compound	symmetry	case	theory	frequency at 50% cumulative lattice thermal conductivity for 100 nm grains [1/cm]	frequency at 90% cumulative lattice thermal conductivity for 100 nm grains [1/cm]
CoMnSeO6	C2/c	at 600 K	r2SCAN+U	123	279
Be3ZnTe4	P-43m	at 300 K	r2SCAN	78	129
UNCl	P4/nmm	at 600 K	r2SCAN	119	467
Fe2O5P	C2/c	at 600 K	r2SCAN+U	98	277
Ca2CuCoN2	Pmmm	at 300 K	r2SCAN	141	301
Cr2ZnBaO8	R-3	at 300 K	r2SCAN	58	182
W2ErKO8	C2/c	at 600 K	r2SCAN	64	627
Sr3BaSi2	Pmc2_1	at 600 K	r2SCAN	38	121